First-principles data

TaNbC (P-3m1), under biaxial strain of +1.5% in the (11-20) plane | PET-OMat-S (machine-learned potential) | atomic volume: 14 Å³ per atom
Hg2NiF6 (P4_2/mnm) | PBE+U | atomic volume: 15 Å³ per atom
FeCo7 (Cmm2) | DFT (PBE) | calculated band gap: 0.0 eV
ZrRu3C (Pm-3m), 2 GPa | PET-OMat-S (machine-learned potential) | min. optical phonon freq. at Γ (imag. as negative): 158.6 cm⁻¹